Computed values

formula  case  theory  remark  internal electric field along the film normal (positive along the polarization) [MV/cm]
short-circuited Ru(0001)/Hf0.5Zr0.5O2(111)/Ru(0001) capacitor with a polar Pca2_1 film  6 cation planes thick, ordered alloy, hcp Ru strained to fit the film, abrupt single-domain model, polarization counted from cubic fluorite, with Nb in place of all the outermost cations and 1/2 O added for each outermost cation at its top interface, polarized toward the top interface  RPBE on r²SCAN+rVV10 geometries  not checked against measurements; the film became distorted at an interface  -0.8
a shorted capacitor of polar (Pca21) Hf0.5Zr0.5O2 (001) between Mo(110) electrodes  8 cation planes thick, ordered alloy, bcc Mo strained to fit the film, abrupt single-domain model, polarization counted from cubic fluorite, with 1/2 O removed and 1/2 N added for each outermost cation at its top interface, polarized toward the top interface  RPBE on r²SCAN+rVV10 geometries  not checked against measurements  -1.4